Computed values

According to rev-vdW-DF2, a 2D form of BiSb3Te6 in Pm (1L) has a mean electron mass of 0.09 m_e.

At the DFT-r2SCAN level, BaSrCuGe in R3m shows an energy of formation of -0.41 eV/atom.

At the rVV10 level, S_Se (site 3 of 7) in Nb2W2Se7Te in P1 (1 in every 14 substituted) shows a density of states within about 0.4 eV of the Fermi level of 0.549 states/eV per atom.

At the DFT-r2SCAN level, Zr substituting for Ti (12-fold site) in Ti3B2 in P4/mbm (1 in 18) shows a lattice constant a of 6.064 Å, a lattice constant c of 3.240 Å, a mean distance from the doped site to its 12 nearest neighbours of 2.710 Å and a change in volume per atom of 1.492 %.

According to DFT-PBEsol, K2CdGeS4 in I-42m has an energy of formation of -0.88 eV/atom.

According to BEEF-vdW, TiMnRhGe(110) surface in F-43m (film thickness 12.6 Å) has a net moment of 0.21 μB/atom.

According to OFR2, RuAgO4 in I4_1/a has a density of states within about 0.4 eV of the Fermi level of 0.498 states/eV per atom.

At the TM level, CaAu2Si2(100) surface in I4/mmm (film thickness 12.9 Å) (remark: doubtful: it includes the strain energy of another functional's geometry) shows a surface energy of 1.18 J/m2.

According to DFT-HSE06, Zr4TaC4 in I4/m has a density of states within about 0.2 eV of the Fermi level of 0.396 states/eV per atom.

According to HSE06+D3, ScBiTe3 in R3m has a theoretical band gap of 1.28 eV.

According to vdW-DF2, Hf2TiN(010) surface in Immm (film thickness 4.1 Å) (remark: doubtful: it includes the strain energy of another functional's geometry) has a surface energy of 1.59 J/m2.

At the LDA (VWN) level, a 2D form of ordered GaTe0.5S0.5 in C2/m (1L) (remark: doubtful) shows a hole mass (harmonic mean over directions) of 0.200 m_e.